First-principles data

| Compound | Space group | Method | Result |
|---|---|---|---|
| Cu1 Ir1 Mg4 | P4/mmm, no. 123 | PET-OMat-S (machine-learned potential) | elastic constant C44 59.95 GPa; Poisson's ratio (Hill average) 0.247; longitudinal speed of sound in a polycrystal 4.564 km/s; transverse speed of sound in a polycrystal 2.644 km/s; elastic Debye temperature 338.1 K |
| Br6 Cs1 Li1 Te1 | P312, no. 149 | PBEsol | elastic constant C44 5.09 GPa; highest zone-centre vibration of the computed cell 265.6 cm⁻¹; Poisson's ratio (Hill average) 0.325; longitudinal speed of sound in a polycrystal 2.186 km/s; transverse speed of sound in a polycrystal 1.114 km/s; elastic Debye temperature 110.6 K |
| N1 O1 Ti6 | P3̄1c, no. 163 | SevenNet-l3i5 (machine-learned potential) | elastic constant C44 65.26 GPa; Poisson's ratio (Hill average) 0.306; longitudinal speed of sound in a polycrystal 7.023 km/s; transverse speed of sound in a polycrystal 3.713 km/s; elastic Debye temperature 513.9 K |
| In1 La1 Se2 | R3̄m, no. 166 | r2SCAN | elastic constant C44 20.14 GPa; Poisson's ratio (Hill average) 0.282; longitudinal speed of sound in a polycrystal 3.402 km/s; transverse speed of sound in a polycrystal 1.876 km/s; elastic Debye temperature 196.2 K |